Computed values

GdCu2 (Fd-3m); PBEsol; density of electronic states g(E) within roughly 0.4 eV on either side of the Fermi level 1.075 states/eV per atom; near-EF spin polarization -22.81 %; maximum site-projected spin moment 6.874 μB
In8GaSi (P1); HSE06; density of electronic states g(E) within roughly 0.4 eV on either side of the Fermi level 0.397 states/eV per atom
TaW3S5Se3 (P1), Br_Se (site 3 of 3), 1 in 6; r2SCAN+D3(BJ); density of electronic states g(E) within roughly 0.4 eV on either side of the Fermi level 0.232 states/eV per atom
TiPd2Sb (P4/mmm), Ge_Sb, 1 in 8; HSE06; density of electronic states g(E) within roughly 0.4 eV on either side of the Fermi level 0.447 states/eV per atom
Au3AgZn4 (R-3m), neutral V_Au (14-fold site), 32-atom cell; PBEsol; density of electronic states g(E) within roughly 0.4 eV on either side of the Fermi level 0.250 states/eV per atom
Ca2HfZrSb4 (P2/m), neutral Hf_Zr, 32-atom cell; r2SCAN; density of electronic states g(E) within roughly 0.4 eV on either side of the Fermi level 0.204 states/eV per atom
Y3RuAl3Sn2 (P31m); optB86b-vdW; density of electronic states g(E) within roughly 0.4 eV on either side of the Fermi level 0.386 states/eV per atom
In2GaTe3 (P-3m1), Sn substituting for Ga, 1 in 4; LDA; density of electronic states g(E) within roughly 0.4 eV on either side of the Fermi level 0.459 states/eV per atom
Mg4RhAg (P4/mmm), Cu_Ag, 1 in 4; r2SCAN (remark: doubtful); density of electronic states g(E) within roughly 0.4 eV on either side of the Fermi level 0.276 states/eV per atom
Zr2Sn (I4/mcm), neutral V_Zr, 24-atom cell; r2SCAN+SOC; density of electronic states g(E) within roughly 0.4 eV on either side of the Fermi level 0.622 states/eV per atom
Zr6AgIn (Pm-3); HLE17; density of electronic states g(E) within roughly 0.4 eV on either side of the Fermi level 1.101 states/eV per atom
Fe14ZnGe (Cmmm), neutral Fe vacancy (site 6 of 6), 32-atom cell; PBEsol; density of electronic states g(E) within roughly 0.4 eV on either side of the Fermi level 0.971 states/eV per atom; near-EF spin polarization 0.52 %; total magnetic moment per cell 57.72 μB; maximum site-projected spin moment 2.399 μB
LaCr2Si2C (P4/mmm); rVV10; density of electronic states g(E) within roughly 0.4 eV on either side of the Fermi level 0.732 states/eV per atom
SrIr2In2 (I4/mmm), Cd_In, 1 in 10; optB88-vdW; density of electronic states g(E) within roughly 0.4 eV on either side of the Fermi level 0.511 states/eV per atom
Ta3WCu4Al4 (Cm), Hf_Ta (next to 7 Al, 5 Cu, 1 Ta and 3 W), 1 in 9; rev-vdW-DF2; density of electronic states g(E) within roughly 0.4 eV on either side of the Fermi level 0.461 states/eV per atom
SrLa3Pd4As4 (C2/m); HSE06; density of electronic states g(E) within roughly 0.4 eV on either side of the Fermi level 0.188 states/eV per atom; formation energy referenced to the P63/mmc phases of LaPdAs and SrPdAs -12.12 meV atom⁻¹
La4Bi2AsTe (P2/m); PBEsol; density of electronic states g(E) within roughly 0.4 eV on either side of the Fermi level 0.359 states/eV per atom
ordered Sn0.125Ge0.75Si0.125 (Cm); vdW-DF2; density of electronic states g(E) within roughly 0.4 eV on either side of the Fermi level 0.058 states/eV per atom
Nb3Te (Pm-3n); PBEsol; density of electronic states g(E) within roughly 0.4 eV on either side of the Fermi level 0.527 states/eV per atom
B1 yttrium monosulphide, Se_S, 6.25% Se; PBEsol; density of electronic states g(E) within roughly 0.4 eV on either side of the Fermi level 0.453 states/eV per atom
SrPd3Au2 (P6/mmm), neutral Sr-on-Au antisite, 36-atom cell; r2SCAN; density of electronic states g(E) within roughly 0.4 eV on either side of the Fermi level 0.432 states/eV per atom
Ti5Zn2Ga5 (C2/m), Ta_Ti (next to 6 Ga, 2 Ti and 4 Zn), 20% Ta; r2SCAN+SOC; density of electronic states g(E) within roughly 0.4 eV on either side of the Fermi level 0.507 states/eV per atom
TaVCo10Cu4 (Cmmm); PBEsol (remark: doubtful); density of electronic states g(E) within roughly 0.4 eV on either side of the Fermi level 1.263 states/eV per atom; near-EF spin polarization -44.35 %; maximum site-projected spin moment 1.120 μB; formation energy referenced to the I4/mmm phases of VCo5Cu2 and TaCo5Cu2 6.206 meV atom⁻¹
Co2Ni3Al5 (P4/mmm); HSE06; density of electronic states g(E) within roughly 0.4 eV on either side of the Fermi level 0.288 states/eV per atom